Calculated properties

1. periclase (magnesium oxide), Ca–vacancy pair moving on the Mg sublattice, path: the lowest for long-range travel, charge -2: DFT (PBEsol) (remark: not checked against measurements) lowest eigenvalue of the saddle-point elastic dipole tensor relative to the orientation-averaged ground state (positive for lattice expansion) -6.1 eV, middle principal value of the elastic dipole difference between the transition state and the orientational average of the ground state, positive for expansion -3.5 eV, max. principal value of the migration dipole tensor, transition state minus orientational average of the ground state (> 0 for expansion) 18.9 eV
2. B3 aluminum arsenide, In–vacancy pair moving on the Al sublattice, path: the lowest for long-range travel, charge -3: hybrid DFT (HSE06) (remark: a rival form or path lies close; not checked against measurements) lowest eigenvalue of the saddle-point elastic dipole tensor relative to the orientation-averaged ground state (positive for lattice expansion) -5.8 eV, middle principal value of the elastic dipole difference between the transition state and the orientational average of the ground state, positive for expansion -1.8 eV, max. principal value of the migration dipole tensor, transition state minus orientational average of the ground state (> 0 for expansion) 3.3 eV